{"compound": "InGaZnO4 quenched into the amorphous state at 3 K ps⁻¹", "system": "In atom (with a share of the trapped electrons; neighbours O at 2.13, 2.14, 2.16, 2.32 and 2.38 Å; nearest metal In at 2.95 Å; 2.51 Å from the defect) at interstitial H (charge -1; as a hydroxyl; nearest metals In at 2.5 Å, Zn at 2.6 Å, In at 2.6 Å, Ga at 2.8 Å and Zn at 2.8 Å)", "method": "LAK on r2SCAN geometries", "remark": "such values missed their lab check, which had only other elements; a learned potential made the glass; it may ionize in a larger cell; metals trap two of the electrons, and in HSE06 such forms are almost never as stable as charge +1", "¹¹⁵In C_Q [MHz]": 268, "asymmetry ηQ of the quadrupole coupling tensor": 0.62}